Simulation summary

Calculations on LuCu5S4 (P21/m) with HSE06 yield a net magnetization of 0.00 μ_B/atom.
Calculations on the Ba-Ni-Cd compound Ba₈Ni₂Cd₇ (I4/mmm) with r²SCAN yield a volumetric mass density of 5.57 g cm⁻³, a signed distance to the hull of all other phases (positive above) of 87 meV per atom, an E_coh of 2.15 eV per atom and a Fermi-level density of states of 0.82 per eV per atom.
With isotropic Eliashberg theory in PBEsol, we obtain for Hf2TiNbGe2 (P42/mmc) an isotropic Eliashberg Tc of 0.8 K.
With r²SCAN, we obtain for the Zr-Pd-Cd compound ZrPd₄Cd₃ (Im3̄m) a volumetric mass density of 10.27 g cm⁻³, an E_coh of 3.62 eV per atom and a Fermi-level density of states of 0.579 per eV per atom.
With r²SCAN, we obtain for the U-Ru-Pt compound U₂Ru₃Pt₃ (R3̄m) a V/N of 16.6 A^3/atom.
With r²SCAN+rVV10, we obtain for CuTeSeBr (P2₁/c) a V/N of 26.9 A^3/atom.
With r²SCAN, we obtain for quaternary Heusler RuCoFeSi a V/N of 11.9 A^3/atom.
With r²SCAN, we obtain for the Mg-Mn-Ni-Pt compound MgMn₄Ni₄Pt (R3̄m) a max. atomic moment of 3.81 Bohr magnetons, a spontaneous magnetization of 1.71 T, a spin polarization ratio at the Fermi energy (absolute value) of 21 % and a FM stabilisation energy against the most favourable competing order of 42 meV per magnetic atom.
Calculations on the lithium lanthanum gallium selenide Li₂LaGaSe₄ (I4̄2m) with PBE yield a volumetric mass density of 4.81 g cm⁻³, a signed distance to the hull of all other phases (positive above) of 35 meV per atom and an E_coh of 3.87 eV per atom.
With r²SCAN+rVV10, we obtain for the strontium europium bismuth oxide Sr₂EuBiO₆ (R3̄) a computed minimum direct energy gap of 0.51 eV.
With r²SCAN+U, we obtain for Li5V4O9 (Cm) a volumetric mass density of 4.09 g cm⁻³.
With r²SCAN+rVV10, we obtain for LiMg2InTe4 (Pc) a V/N of 33.1 A^3/atom.
Calculations on the yttrium iron oxide YFe₂O₄ (P2/m) with r²SCAN+U yield a computed minimum direct energy gap of 1.03 eV.
Calculations on the cesium potassium sodium antimonide CsKNaSb (R3m) with r²SCANh yield a computed bandgap energy of 1.61 eV.
With r²SCAN, we obtain for La2CuRhO6 (P21/c) a max. atomic moment of 0.79 Bohr magnetons, a spontaneous magnetization of 0.19 T, a spin polarization ratio at the Fermi energy (absolute value) of 100 % and a FM stabilisation energy against the most favourable competing order of 28 meV per magnetic atom.
Calculations on CaCs₂P₂O₇ (Cm) with HSE06 yield a computed minimum direct energy gap of 6.82 eV.